Calculated properties

crystal & case & theory & remark & result \\
\hline
amorphous In-Ga mixed oxide with a molar In-to-Ga ratio of 2:1 & In atom (bonded to 6 O; 2.63 Å from the defect) at interstitial H (charge +1; as a hydroxyl; nearest metals Ga at 2.4 Å, In at 2.6 Å, Ga at 2.7 Å, In at 2.7 Å and Ga at 2.8 Å) & HSE06 on r²SCAN geometries & such values missed their lab check, which had only other elements; a learned potential made the glass & nuclear quadrupole interaction constant C_Q(¹¹⁵In) 186 MHz \\
amorphous In-Zn mixed oxide with a molar In-to-Zn ratio of 2:1 & In atom (bonded to 5 O; 3.69 Å from the defect) at an O vacancy holding one H (charge +1; as H on metal; the missing O was bonded to 3 In and 1 Zn; nearest metals In at 2.3 Å, In at 2.4 Å, In at 2.4 Å, Zn at 2.7 Å and In at 2.9 Å) & r2SCAN & such values missed their lab check, which had only other elements; a learned potential made the glass; the structure isn't a minimum in HSE06; includes a lasting rearrangement of the glass; the sign means little, as η is near 1 & nuclear quadrupole interaction constant C_Q(¹¹⁵In) 165 MHz; quadrupole asymmetry parameter η 0.99 \\